First-principles data

silanol-terminated SiO2(101) in the α-cristobalite structure, αOH = 4.9 OH/nm² (single silanols only), reaction O-Hf(NEtMe)3* + H2Se → O-Hf(NEtMe)2(SeH)* + HNEtMe (co-reactant's ligand exchange; following O-H* + Hf(NEtMe)4 → O-Hf(NEtMe)3* + HNEtMe; the grafted Hf is bonded to one O and one OH of the surface), lateral cell area of 1.63 nm²; transition-state theory on HSE06-D3(BJ)//r2SCAN+rVV10 (remark: r2SCAN+rVV10 missed its lab check on barriers; a lower path may exist); log10(rate/s⁻¹) per free site from the gas at 1 Torr, 100 °C: -0.4; log10(rate/s⁻¹) per free site from the gas at 1 Torr, 200 °C: 0.1; log10(rate/s⁻¹) per free site from the gas at 1 Torr, 300 °C: 0.5; log10(rate/s⁻¹) per free site from the gas at 1 Torr, 400 °C: 0.7; log10 of the rate coefficient in s⁻¹ for crossing the barrier out of the adsorbed state at 100 °C: 3.8; log10 of the rate coefficient in s⁻¹ for crossing the barrier out of the adsorbed state at 200 °C: 5.6